First-principles data

| crystal | system | theory | remark | result |
|---|---|---|---|---|
| wurtzite GaN co-doped with Sr (12.5% of cation sites) and Zr (12.5% of cation sites) | zero stress, one Ga₃₆Sr₆Zr₆N₄₈ special quasirandom structure (SQS) | r2SCAN+rVV10 | not checked against measurements | electromechanical coupling factor kt² 3.0 % |
| thermal ALD cycle Ta(CH₃)₃Cl₂ → purge → Al(CH₃)₃ → purge for Al₃Ta on the Al-terminated (110) surface of Al₃Ta | doses: 10 Pa for 2 s then 100 Pa for 10 s, with 5 s purges | a mean-field microkinetic model on r2SCAN+rVV10//rev-vdW-DF2 (worse than guessing on published processes) | this model missed its lab check; growth from the precursor alone may be false; the model has no sink for the precursor's carbon, so any that stays limits growth; saturation is unsure, as dense layers rebuild the surface; no growth of Al3Ta, with solid TaC favoured; that may be false, as this functional puts deposition too far uphill | net Al growth per cycle at 100 °C 0.00 atoms/nm²; net Ta growth per cycle at 100 °C 0.00 atoms/nm² |
| gas-phase ion-pair formation e⁻ + MoCp2(OMe) → MoCp(OMe)⁺ + Cp⁻ + e⁻ | - | r2SCAN-D4//ωB97X-D3(BJ) | not checked against measurements | thermodynamic threshold energy at 0 K 7.26 eV |
| a-In–Ga–Zn–O with cation ratio In:Ga:Zn = 1:1:2 | In atom (with a share of the trapped electrons; neighbours O at 2.07, 2.10 and 2.30 Å; nearest metal In at 2.78 Å; 3.05 Å from the defect) at an O vacancy holding one H (charge -1; as H on metal; the missing O was bonded to 3 In and 1 Zn; nearest metals Zn at 1.9 Å, In at 2.2 Å, In at 2.6 Å, In at 3.1 Å and Zn at 3.7 Å) | HSE06 ΔSCF on r2SCAN geometries | not checked against measurements; a learned potential made the glass; metals trap two of the electrons, and in HSE06 such forms are almost never as stable as charge +1; includes a lasting rearrangement of the glass; without the cell's charged background, about 0.2 eV higher per unit of positive charge | In 3d core-level shift (CLS) from the mean In binding energy in the pristine film -0.04 eV |